1. PdBe4Zn (Pmma): DFT (r2SCAN) density 5.87 g/cm³, energy above competing phases 32 meV/atom, cohesive energy 3.75 eV/atom, states at Fermi level 0.13 per eV per atom
2. hexagonal Y₃Ge₅ (P6̄2c): DFT (r2SCAN) density 6.09 g/cm³, energy above competing phases 0 meV/atom, cohesive energy 4.74 eV/atom, states at Fermi level 0.22 per eV per atom
3. τ-Ta₂Ni₂₁B₆: DFT (r2SCAN) density 9.73 g/cm³, energy above competing phases -5 meV/atom, cohesive energy 5.52 eV/atom, states at Fermi level 0.64 per eV per atom
4. Mg₄Rh₇Ge₆ (Im3̄m): DFT (PBEsol) density 8.01 g/cm³, states at Fermi level 0.47 per eV per atom
5. AcI3 (P-31m), no spin: r2SCAN+rVV10 density 4.95 g/cm³, cohesive energy 3.77 eV/atom
6. Y₂PaRu (Pnma): DFT (r2SCAN) density 7.78 g/cm³, energy above competing phases 26 meV/atom, cohesive energy 5.55 eV/atom, states at Fermi level 1.03 per eV per atom
7. NaTaN₂ (R3̄m): r2SCAN+rVV10 density 8.18 g/cm³, energy above competing phases -174 meV/atom, cohesive energy 5.93 eV/atom
8. BiZnNbO6 (P-421m): DFT (r2SCAN) density 7.01 g/cm³, energy above competing phases 88 meV/atom, cohesive energy 4.84 eV/atom
9. RbSn₁₂Te₁₂I (R3̄): r2SCAN+rVV10 density 6.10 g/cm³, energy above competing phases 53 meV/atom, cohesive energy 3.18 eV/atom
10. ZnAl₂SiN₄ (I4̄): DFT (r2SCAN) density 4.10 g/cm³, cohesive energy 5.32 eV/atom
11. Li₂Au (Fm3̄m): DFT (r2SCAN) density 6.15 g/cm³, cohesive energy 2.50 eV/atom, states at Fermi level 0.535 per eV per atom
12. HfTiTaC₂N (P6₃mc): DFT (r2SCAN) density 11.21 g/cm³, cohesive energy 7.76 eV/atom, states at Fermi level 0.09 per eV per atom
13. Sc₃Cu₂ZnN (Fd3̄m): DFT (PBEsol) density 5.62 g/cm³, energy above competing phases 6 meV/atom, states at Fermi level 0.81 per eV per atom
14. AlTi₃₆N₄₀ (P4mm): DFT (r2SCAN) density 4.99 g/cm³, energy above competing phases 74 meV/atom, cohesive energy 6.54 eV/atom, states at Fermi level 0.36 per eV per atom
15. NaMgSF (Pnma): DFT (r2SCAN) density 2.35 g/cm³, energy above competing phases 76 meV/atom, cohesive energy 3.93 eV/atom
16. VRe₂ (I4/mmm): DFT (r2SCAN) density 16.60 g/cm³, cohesive energy 6.84 eV/atom, states at Fermi level 0.66 per eV per atom
17. W₂IrN (P6̄m2): DFT (r2SCAN) density 18.98 g/cm³, energy above competing phases 40 meV/atom, cohesive energy 7.31 eV/atom, states at Fermi level 0.45 per eV per atom
18. Cd₃Si₂I₆F₈ (P3̄): DFT (r2SCAN) density 3.91 g/cm³, energy above competing phases 12 meV/atom, cohesive energy 3.52 eV/atom
19. Sc₄Zr₂Cu₈Be₁₂Zn₃ (C2/m): DFT (r2SCAN) density 5.42 g/cm³, energy above competing phases 25 meV/atom, cohesive energy 4.00 eV/atom, states at Fermi level 0.35 per eV per atom
20. LiCuAl₂S₄ (Pc): DFT (r2SCAN) density 2.75 g/cm³, energy above competing phases 8 meV/atom, cohesive energy 4.27 eV/atom
21. MnIn4As5 (I-4): DFT (r2SCAN) density 5.38 g/cm³, energy above competing phases 79 meV/atom, cohesive energy 3.03 eV/atom, states at Fermi level 0.24 per eV per atom
22. Lu₄HfS₈ (C2/m): r2SCAN+D4 density 6.11 g/cm³
23. LiNb₁₂C₉O₆ (C2/m): DFT (r2SCAN) density 6.79 g/cm³, cohesive energy 7.16 eV/atom, states at Fermi level 0.145 per eV per atom
24. La8Ti8WTcSb6O48 (P312): DFT (r2SCAN) density 5.56 g/cm³, cohesive energy 6.15 eV/atom
25. Li₇Ba₆Cu₃MgGe₄Si₂S₂₄ (P2): DFT (r2SCAN) density 3.43 g/cm³, energy above competing phases 27 meV/atom, cohesive energy 4.17 eV/atom
26. LiSr₃AlSb₂Se₂ (R3m): r2SCAN+rVV10 density 4.46 g/cm³, energy above competing phases 39 meV/atom, cohesive energy 3.94 eV/atom
27. Sr₇Sc₁₆CrSe₃₂ (P1̄): HSEsol density 4.48 g/cm³, energy above competing phases 47 meV/atom
28. cubic antiperovskite Ca₃AuN: r2SCAN+rVV10 density 5.02 g/cm³, energy above competing phases 31 meV/atom, cohesive energy 3.90 eV/atom, states at Fermi level 0.48 per eV per atom
29. K₇La₅H₂O₁₀ (C2/m): DFT (r2SCAN) density 4.14 g/cm³, energy above competing phases 36 meV/atom, cohesive energy 4.85 eV/atom
30. Zr₃C₂ (R3̄m): r2SCAN+rVV10 density 6.25 g/cm³, energy above competing phases 67 meV/atom, cohesive energy 7.51 eV/atom, states at Fermi level 0.21 per eV per atom
31. ilmenite-type zinc metasilicate (R3̄): DFT (r2SCAN) density 5.24 g/cm³, energy above competing phases 115 meV/atom, cohesive energy 5.31 eV/atom [experiment: density = 5.253 g/cm³ (ilmenite, X-ray density, powder X-ray diffraction)]
32. Na₅Al₃₂Ge₄ (P4mm): r2SCAN+rVV10 density 2.89 g/cm³, energy above competing phases 25 meV/atom, cohesive energy 3.51 eV/atom, states at Fermi level 0.34 per eV per atom